Simulation summary

compound & system & method & remark & ¹⁷O QCC (C_Q) [MHz] \\
\hline
underdense amorphous InGaZnO$_4$ of density 5.24 g/cm³ & O atom (bonded to 1 In, 1 Ga and 1 Zn; to 2 In, 1 Ga and 1 Zn without the defect; 2.83 Å from the defect) at an O vacancy (charge +2; the missing O was bonded to 1 In, 2 Ga and 1 Zn; nearest metals Ga at 1.9 Å, Ga at 2.0 Å, Zn at 2.1 Å, In at 2.5 Å and Zn at 3.7 Å) & LAK on r2SCAN geometries & such values missed their lab check; a learned potential made the glass; includes a lasting rearrangement of the glass & 4.40 \\